Calculated properties

crystal; method; stacking-fault energy slope [mJ/m² per at.%]; stacking-fault energy γ_SF of the unalloyed metal [mJ/m²]; volume increase per atom of solute in solid solution [Å^3]
Zn impurity in Au; r²SCAN; -0.517; 32.428; -3.259
Bi impurity in Au; r²SCAN; -7.148; 32.428; 11.326
V in Ru; r²SCAN; -10.584; 702.062; -0.436
Nb impurity in Ti; r²SCAN; -14.204; 349.498; 1.229
Hg impurity in Cu; r²SCAN; -2.886; 51.074; 9.758
Br impurity in Ti; r²SCAN; -26.351; 349.498; 1.038
Ni impurity in Ti; r²SCAN; -9.368; 349.498; -8.672
Sb in Au; r²SCAN; -6.535; 32.428; 7.195
Pt impurity in Ag; r²SCAN; 1.562; 18.212; -2.991
S impurity in Ru; r²SCAN; -48.655; 702.062; 1.286
Pb in Ti; r²SCAN; -32.586; 349.498; 6.013
Rh impurity in Ru; r²SCAN; -7.735; 702.062; 0.180
Re impurity in Cu; r²SCAN; -1.217; 51.074; 4.499
V impurity in Ag; r²SCAN; 0.763; 18.212; -0.747